DFT results

crystal; space group; case; method; remark; result; observed
tetragonal AlNbO₄ (aluminum niobate); P-4m2, No. 115; -; LAK; doubtful; harmonic mean of the directional hole effective masses 1.123 m₀; -
orthorhombic GeO₈SiSn₂; Cmmm, No. 65; -; DFT-PBE; -; "harmonic mean of the directional hole effective masses 1.442 m₀; GH 110.1 GPa; aggregate Young's modulus Y (VRH) 280.0 GPa"; -
hexagonal ScN (scandium nitride); P6₃/mmc, No. 194; (0001) in-plane biaxial strain of +1.5%; DFT-PBE; -; "harmonic mean of the directional hole effective masses 0.348 m₀; energy relative to the unstrained structure 5.717 meV per atom; mean in-plane stress (negative in compression) 4.505 GPa"; -
Na3LiNb4O12; C2; +1.5% biaxial strain in the (001) plane, other dimensions held; DFT-r2SCAN; doubtful; harmonic mean of the directional hole effective masses 2.908 m₀; -
orthorhombic Ge₄S₃Se; Imm2, No. 44; -; rev-vdW-DF2; -; harmonic mean of the directional hole effective masses 0.126 m₀; -
monoclinic In₈SSe₇; Pm, No. 6; -; DFT (LDA); doubtful: the gap is so narrow that the bands may be inverted; harmonic mean of the directional hole effective masses 0.090 m₀; -
tetragonal CdI₂ (cadmium iodide); P4₂/nmc, No. 137; keeping the HgI₂ lattice; r2SCAN+D3(BJ); -; "harmonic mean of the directional hole effective masses 0.744 m₀; GH 6.00 GPa; aggregate Young's modulus Y (VRH) 15.76 GPa; second-order elastic constant C11 31.80 GPa; second-order elastic constant C12 4.34 GPa"; unstrained CdI2 (CdI2 type, P-3m1): shear modulus = 8.51 GPa (298 K, Hill average from single-crystal constants, Brillouin scattering)
tetragonal Hf₂O₈SiZr; I-4m2, No. 119; -; DFT-PBEsol; -; harmonic mean of the directional hole effective masses 2.878 m₀; -
trigonal AlBGaN₃; P3m1, No. 156; at 12 GPa; LAK; -; harmonic mean of the directional hole effective masses 0.613 m₀; -
tetragonal CdO₅Zn₄; I-4m2, No. 119; keeping the MgZn₄O₅ lattice; DFT-r2SCAN; doubtful; harmonic mean of the directional hole effective masses 0.444 m₀; -
HfSnO4; Cmmm; +1.6% biaxial strain in the (100) plane, other dimensions held; AM05; -; "harmonic mean of the directional hole effective masses 1.780 m₀; energy relative to the unstrained structure 10.56 meV per atom; mean in-plane stress (negative in compression) 8.094 GPa"; -
ScCu4In3O8; C2/m; -1.6% biaxial strain in the (001) plane; DFT-PBE; doubtful; harmonic mean of the directional hole effective masses 3.545 m₀; -
rhombohedral O₆Pb₂SnTi; R3m, No. 160; -; DFT-PBE; -; harmonic mean of the directional hole effective masses 0.873 m₀; -
monoclinic HfK₂MgO₄; C2/m, No. 12; +2% uniaxial deformation along [001], cell otherwise fixed; DFT-PBE; doubtful; harmonic mean of the directional hole effective masses 2.093 m₀; -
orthorhombic AgBiK₂; Cmcm, No. 63; uniaxial strain ∥ [100]: -0.75%; DFT-PBE; -; "harmonic mean of the directional hole effective masses 1.272 m₀; energy relative to the unstrained structure 0.215 meV per atom; uniaxial stress (tension positive) -0.238 GPa"; -
Na3AgS2; Ibam; +1% biaxial strain in the (001) plane; DFT-PBEsol; doubtful; harmonic mean of the directional hole effective masses 1.238 m₀; -
trigonal Cu₂InO₄Sc; P-31m, No. 162; uniaxial strain ∥ [0001]: +3%; DFT-PBEsol; -; harmonic mean of the directional hole effective masses 2.834 m₀; -
trigonal Al₂LaLuO₆; P-3m1, No. 164; -; DFT-PBEsol; -; harmonic mean of the directional hole effective masses 1.921 m₀; -
trigonal C₂SiSn; P3m1, No. 156; -; WC; -; harmonic mean of the directional hole effective masses 0.467 m₀; -
monoclinic PdP₂ (palladium diphosphide); C2/c, No. 15; (001) in-plane biaxial strain of +1.5%; DFT-PBE; -; "harmonic mean of the directional hole effective masses 0.783 m₀; energy relative to the unstrained structure 4.597 meV per atom; mean in-plane stress (negative in compression) 2.841 GPa"; -
rhombohedral AlInO₃; R3c, No. 161; (0001) in-plane biaxial strain of +1.6%; DFT-PBEsol; doubtful; harmonic mean of the directional hole effective masses 3.972 m₀; -
trigonal As₂S₆TiTl₂; P-3, No. 147; -; DFT-PBE; -; "harmonic mean of the directional hole effective masses 0.513 m₀; GH 14.00 GPa; aggregate Young's modulus Y (VRH) 35.74 GPa; second-order elastic constant C11 69.17 GPa; second-order elastic constant C12 27.18 GPa"; -
orthorhombic AsCa₃Sb; Pmm2, No. 25; (001) in-plane biaxial strain of -1%; vdW-DF-cx; doubtful; harmonic mean of the directional hole effective masses 0.620 m₀; -
KNaAgI3; Pmm2; -; PBE+D3; -; harmonic mean of the directional hole effective masses 1.296 m₀; -
cubic AgCl₆Rb₂Sb; -; (111) in-plane biaxial strain of -2.4%; DFT (LDA); -; "harmonic mean of the directional hole effective masses 0.308 m₀; energy relative to the unstrained structure 3.622 meV per atom; mean in-plane stress (negative in compression) -0.838 GPa"; -
trigonal As₂Li₃Na₃; P3m1, No. 156; -; DFT-r2SCAN; -; harmonic mean of the directional hole effective masses 0.448 m₀; -
orthorhombic niobium oxyphosphate; Pnma, No. 62; uniaxial strain ∥ [100]: -2%; DFT-PBEsol; doubtful; harmonic mean of the directional hole effective masses 1.887 m₀; -
Mg2GeSnN4; Pc; -1% biaxial strain in the (001) plane; DFT-PBEsol; -; harmonic mean of the directional hole effective masses 0.502 m₀; -
trigonal C₂PtRb₂; P-3m1, No. 164; -; r2SCAN+rVV10; doubtful; harmonic mean of the directional hole effective masses 0.405 m₀; -
rhombohedral As₂Ga₇P₅; R3m, No. 160; -; LAK; -; harmonic mean of the directional hole effective masses 0.230 m₀; -
monoclinic LaYO₃ (lanthanum yttrium oxide); Cm, No. 8; -; DFT (LDA); doubtful; harmonic mean of the directional hole effective masses 1.742 m₀; -
monoclinic hafnium oxide; -; (010) in-plane biaxial strain of +1%, no out-of-plane cell relaxation; DFT-PBE; -; harmonic mean of the directional hole effective masses 2.311 m₀; -